Compound; Symmetry; Theory; Lattice constant a [Å]; Lattice constant c [Å]
Ba2MgCu2; #127; DFT (r2SCAN); 8.229; 4.509